Calculated properties

magnesium metasilicate (MgSiO₃) (Pnma, No. 62) by DFT-PBE => density 3.97 g/cm³, cohesive energy 5.67 eV/atom [measured: density 4.1 g/cm³ (perovskite, 298 K, magnesium end-member)]
VReCl6 (R-3) by r2SCAN+U => density 4.23 g/cm³, energy above competing phases 95 meV/atom
GaSbTe (Pmc2₁, No. 26) by rev-vdW-DF2 => density 5.30 g/cm³, energy above competing phases 24 meV/atom
InIr3S6 (R3) by DFT-r2SCAN => density 8.30 g/cm³, energy above competing phases 56 meV/atom, cohesive energy 4.66 eV/atom